formula  space group  case  method  remark  result
AlN(101̄0) surface with each top-layer Al capped by one OH and each top-layer N by one H  -  band of the bend of OH bonded to Al (mixed with the Al-O stretch of OH bonded to Al; 4 modes per cell) at the reacting site before the step O-H* + HfCl4 → O-HfCl3* + HCl, 0.9 nm² cell  PBEsol  -  ω_harm (intensity-weighted mean) 831 cm⁻¹
amorphous GaZnO_x (Ga/Zn = 1/1)  -  Zn atom (bonded to 4 O at 1.89 to 2.08 Å), defect-free, quenched sample 3  r2SCAN  such values missed their lab check; a learned potential made the glass; the sign means little, as η is near 1  ⁶⁷Zn quadrupole coupling constant (C_Q) 18.2 MHz; EFG tensor asymmetry 0.95
ferroelectric orthorhombic hafnia  -  Oᵢ-Si_Hf associate, charge +1, spin 1/2, about C1 symmetry, nucleus: O with 4 Hf at 2.10 to 2.27 Å, 3.47 Å from the atom with the most spin  r2SCAN on HSE06 geometries  the electron may be partly the host's own  nuclear quadrupole coupling constant of ¹⁷O -1.40 MHz; spin-up minus spin-down electron count in the atom's Voronoi cell 0.038 electrons
oxygen vacancy near the Al₂O₃/GaN(0001) interface  -  1.1 Å into the amorphous Al2O3 from interface 2, the N face, (000-1), of GaN against Al2O3  HISS  one site in one model; shallow levels aren't counted; a nearby site is lower; a lower state of another sort isn't counted; the defect moves or rebonds away from this site; a lower structure may be missing  lowest-energy charge state with the Fermi level at the GaN valence band edge 2 e; charge state with the lowest formation energy for EF at the CBM of GaN 0.00 e
hydroxylated (101) face of α-cristobalite SiO₂ with 4.9 OH nm⁻² present as single silanols  -  band of the bend of CH bonded to two C and Hf (the 4th highest in wavenumber of 5 such; 2 modes per cell) at the reacting site after the step O-Hf(C5H5)(NMe2)(OH)* + H2O → O-Hf(C5H5)(OH)2* + HNMe2 (earlier: HfCp(NMe2)3 binds at O-H and loses NMe2 as HNMe2, then H2O replaces the grafted group's NMe2 with OH, releasing HNMe2), 1.6 nm² cell  PBEsol  not checked against measurements; the product may have lower forms; rough, from few k-points  infrared intensity per cell, sum of the two in-plane polarizations 1.2 km/mol
WC (tungsten carbide)  P6̄m2  diffusion of interstitial Sb  r2SCAN  not checked against measurements  migration barrier within the (001) plane 4.26 eV; upper limit on the migration energy for diffusion in all three dimensions 5.92 eV; solution energy at the highest saddle point, relative to bulk Sb 17.48 eV
diamond(100)-(2×1), with one H on each dimer atom  -  band of the C-H stretch of CH bonded to three C (16 modes per cell), 1.0 nm² cell  PBEsol  -  ω_harm (intensity-weighted mean) 2957 cm⁻¹
sapphire (aluminum oxide)  -  S_O defect, charge +4, S relaxed off the site, like an interstitial beside a vacancy, no free-carrier scattering, 1e20 defects/cm³  PBEsol (partly with r2SCAN force constants) + T-matrix and Boltzmann transport  the same calculation in r2SCAN missed its lab check on dopants that give free carriers; the defect's scattering is probably a little low  κ_lat perpendicular to c at 300 K 22.6 W/(m K); κL ∥ c at 300 K 22.4 W/(m K)
HfO₂ (monoclinic, (001) orientation) between TiN(111) electrode layers  -  interstitial N (1.4 Å outside the electrode's outer plane; nearest its centre are N at 0.0 Å, Ti at 2.1 Å and Hf at 2.1 Å) in a stack  PBEsol on r2SCAN geometries  atoms' shifts narrowly missed their lab check; one small model of the interface  defect-induced initial-state ΔEB(N 1s) for one atom at a distance of 3.1 Å from the defect center 0.05 eV; defect-induced initial-state ΔEB(O 1s) for one atom at a distance of 3.1 Å from the defect center 0.08 eV; defect-induced initial-state ΔEB(N 1s) for one atom at a distance of 3.3 Å from the defect center 0.02 eV; defect-induced initial-state ΔEB(O 1s) for one atom at a distance of 3.4 Å from the defect center -0.11 eV
reaction MoO2Br2(g) + 5/3 BH3(g) → Mo(s) + 2/3 BBr3(g) + BH2OH(g) + H2O(g)  -  -  rev-vdW-DF2  this method missed its lab check, putting depositions too far uphill  reaction energy without zero-point or thermal corrections -2.20 eV; Gibbs free energy of reaction at 200 °C and 1 bar partial pressure of each gas -1.89 eV; Gibbs free energy of reaction at 300 °C and 1 bar partial pressure of each gas -1.88 eV; Gibbs free energy of reaction at 400 °C and 1 bar partial pressure of each gas -1.86 eV
β-gallium(III) oxide  -  Oᵢ-Sn_Ga associate, charge 0, spin 1/2, on the Ga site with 6 O at a mean 2.00 Å, about C1 symmetry, nucleus: Ga with 6 O at 1.86 to 2.20 Å, 3.37 Å from the atom with the most spin  PBEsol on HSE06 geometries  this charge is never the stable one; the isotropic part lacks core polarization  isotropic hyperfine parameter a(⁶⁹Ga) -28.4 MHz; axial hyperfine coupling constant b of ⁶⁹Ga (with A∥ = a + 2b) 0.81 MHz
amorphous InGaZnO4 with 6.9 OH per nm²  -  band of the torsion of OH bonded to Ga (one mode per cell) at the reacting site after the step O-H* + AlMe3 → O-AlMe2* + CH4, 1.2 nm² cell  PBEsol  not checked against measurements; one small patch, and a learned potential made the glass; the product may have lower forms  IR intensity per cell with the field normal to the surface 9.7 km/mol
individual Zr atom on a free-standing 1H-MoSe₂ membrane with a single-atom Mo vacancy  -  -  r2SCAN+rVV10  not checked against measurements; leaving the opening costs more  penetration barrier through the sheet from the most stable site 6.44 eV
F-43m AlSb host with carbon incorporated at 3.12% of the aluminum lattice positions (5.4×10²⁰ cm⁻³)  -  periodic array of neutral dopants, at the undoped r2SCAN+rVV10 lattice, no spin-orbit coupling  LAK on r2SCAN geometries  not checked against measurements  C character of the CBM 5.1 %; minority-spin CBM minus majority-spin CBM 0.042 eV
CuCl adsorbed on Al/Cu-terminated η2-CuAl(001) (axes b < c < a)  -  -  detailed balance with unit sticking on r2SCAN+rVV10//rev-vdW-DF2  the same calculation in rev-vdW-DF2 missed its lab check on binding energies  common logarithm of the desorption rate coefficient k_des in s⁻¹ at 200 °C -24.6; common logarithm of the desorption rate coefficient k_des in s⁻¹ at 300 °C -17.5; common logarithm of the desorption rate coefficient k_des in s⁻¹ at 400 °C -12.6
amorphous InZnO_x (In/Zn = 1/3)  -  In atom (bonded to 5 O; 3.51 Å from the defect) at an O vacancy (charge 0; the missing O was bonded to 4 Zn; nearest metals Zn at 1.2 Å, Zn at 1.5 Å, Zn at 2.6 Å, Zn at 3.0 Å and Zn at 3.0 Å)  r2SCAN  not checked against measurements; a learned potential made the glass; it may ionize in a larger cell; includes a lasting rearrangement of the glass; with the core hole its sign may differ  In 1s binding energy shift in the initial-state approximation, relative to the In mean in the pristine film 0.06 eV; initial-state contribution to the In 1s binding energy shift, referenced to the same atom with no defect present -0.06 eV
bare monoclinic ZrO2(001)  -  etch step *Zr + *OH + HCl(g) → *Zr-Cl + H2O(g) (HCl turning OH into H2O; once the site has reacted with 1 HCl), 1.07 nm² cell  transition-state theory on HSE06-D3(BJ)//r2SCAN+rVV10  not checked against measurements; a lower path may exist; the reference surface relaxed to a lower form; the surface is metastable, as it has a lower form  log10 of the rate of passage through the TS in s⁻¹ per free site from the gas-phase reactant at 1 Torr and 600 °C 4.3
Ni (nickel)  Fm3̄m  free-standing 1.8 nm thick (111) film, 9 atomic layers, 300 K, current along [1-21]  RPBE on rescaled PBEsol geometries  not checked against measurements  ballistic conductance per unit width at E − EF = -0.2 eV 34.2 G₀/nm; ballistic conductance per unit width at E − EF = -0.1 eV 34.9 G₀/nm; ballistic conductance per unit width at E − EF = +0.1 eV 35.9 G₀/nm; ballistic conductance per unit width at E − EF = +0.2 eV 32.2 G₀/nm
CO on 1 ML Cl-capped Ge(111) (one Cl atop each top Ge)  -  coverage 0.80 per nm², intact  RPBE-D3//r2SCAN+rVV10  not checked against measurements  energy of adsorption, negative when adsorption is favorable -0.09 eV
amorphous Ru50Zr50  -  melt-quenched, atoms at rest  PBEsol + Kubo-Greenwood  the same calculation in r2SCAN missed its lab check on glasses; a learned potential made the glass  electrical resistivity in the T → 0 limit 155 micro-ohm cm
hydroxylated wurtzite ZnO(0001) surface with 5.6 OH per nm² in bridge sites  -  O atom (in C2H3O2; bonded to C, and to Zn of the surface; one of 2 alike) of the adsorbed product of the step OH* + AcOH → OAc* + H2O, coverage 0.92 per nm²  PBEsol ΔSCF on r2SCAN+rVV10 geometries  not checked against measurements; the slab has an unscreened polarization field; the product may have lower forms  O 1s binding energy shift relative to O bonded to C in gas-phase AcOH -3.13 eV
ZB ZnS containing 16.7% cadmium (cation basis)  -  stress-free, one quasi-random Zn40Cd8S48 cell  r2SCAN+rVV10  the same calculation in HSE06 missed its lab check  theoretical band gap (counting any defect levels) 2.4 eV
surface reaction HCOOH_ads → CHOH_ads + O_ads on Ru(0001) with 5.9 × 10¹⁴ cm⁻² of preadsorbed CH₃  -  1.02 nm² cell  harmonic transition-state theory on RPBE//rev-vdW-DF2  any barrier to entering the layer is left out  log₁₀ of the reaction probability per gas-surface collision at 300 °C, without blocking by the layer -15.7
β-Si₃N₄(0001) functionalized with NH₂ at 6.0/nm² and NH at 6.0/nm²  -  band of the bend of NH bonded to two Si (one mode per cell) at the reacting site after the step N-H* + SiPh(OMe)3 → N-SiPh(OMe)2* + MeOH, 1.5 nm² cell  r2SCAN+rVV10  such values missed their lab check in r2SCAN+rVV10; the product may have lower forms  harmonic frequency ω 1237 cm⁻¹
interstitial H in amorphous In2O3 (in cells of 150 atoms)  -  150-atom sample no. 1  r2SCAN + transition-state theory  a learned potential made the glass; not checked against measurements  H/D isotope effect on diffusivity (DH/DD) at 100 °C 1.7; H/D isotope effect on diffusivity (DH/DD) at 200 °C 1.5; H/D isotope effect on diffusivity (DH/DD) at 300 °C 1.4; H/D isotope effect on diffusivity (DH/DD) at 400 °C 1.3
Mo₃Si (trimolybdenum silicide)  Pm3̄n  Ca_Si defect  RPBE on r2SCAN geometries  not checked against measurements  heat of solution of calcium (references: bulk Ca and bulk Si) 5.16 eV
H-terminated GaP(001)-(2×2)  -  neutral N atom on P's site, one H on each dimer, 1.18 nm² cell  RPBE//r2SCAN+rVV10  r2SCAN+rVV10 missed its lab check  segregation energy from the ninth atomic layer to the top atomic layer (a covered site) (negative if favourable) -0.47 eV; segregation energy from the ninth atomic layer to the top atomic layer (a threefold site next to one anion) (negative if favourable) -0.16 eV; segregation energy from the ninth to the third atomic layer (negative if favourable) -0.56 eV; energy change on moving the solute from the ninth to the fifth atomic layer (negative if favourable) -0.03 eV; seventh-layer segregation energy relative to the ninth atomic layer (negative if favorable) -0.12 eV
single H atom inserted into amorphous TaC  -  in one cell, at the highest saddle of the easiest endless path, with nearby atoms C 1.76, Ta 1.83, Ta 1.92 Å away  r2SCAN  a learned potential made the glass  imaginary local-mode frequency of H with the host fixed, lowest of three 677 cm⁻¹; H vibrational frequency (host atoms fixed, middle of three modes) 1002 cm⁻¹; ν_max of the three H modes (host fixed) 1494 cm⁻¹
Si₂N₂O (disilicon dinitride oxide)  Cmc2₁  Al_Si-Al_Si associate, charge 0, spin 1, about C1 symmetry, nucleus: Si with 1 O at 1.61 Å and 3 N at 1.67 to 1.77 Å, 3.38 Å from the atom with the most spin  HSE06  -  spin-up minus spin-down electron count in the atom's Voronoi cell -0.009 electrons; local s-channel spin population (PAW-sphere projection) -0.003 electrons; p-projected spin magnetization within the atom's PAW sphere -0.010 electrons
the reaction SiH2I2* → SiHI2* + H* on Si-terminated tetragonal WSi2(112) precovered with 12.9 O per nm²  -  1.24 nm² cell  harmonic transition-state theory on optB88-vdW//rev-vdW-DF2  the same calculation in rev-vdW-DF2 missed its lab check on clean surfaces' barriers; the surface itself rearranges; it may split as it lands; may include a further rebuilding of the surface  log10(kf/s⁻¹) at 200 °C -1.2; log10(kf/s⁻¹) at 300 °C 1.2; log10(kf/s⁻¹) at 400 °C 2.9
gaseous SbCl2(NEtMe)  -  name: dichloro(ethylmethylamido)antimony  r2SCAN-D4//ωB97X-D3(BJ)  not checked against measurements  VIE 8.41 eV; adiabatic electron affinity 1.53 eV; VDE (anion) 2.71 eV
the reactant complex of the gas-phase abstraction Ni(dmap)2 + CH3 → Ni(CH3N(CH2)CH2CH(CH3)O)(dmap) + CH4  -  doublet; dmap: 1-dimethylamino-2-propoxide  PW6B95-D3(BJ)//ωB97X-D3(BJ)  not checked against measurements  enthalpy change from the free reactants at 298 K -12.4 kJ/mol